Computed values

formula, symmetry, theory, average volume per atom [Å3/atom]
niobium subcarbide, No. 164, PET-OMat-S (machine-learned potential), 14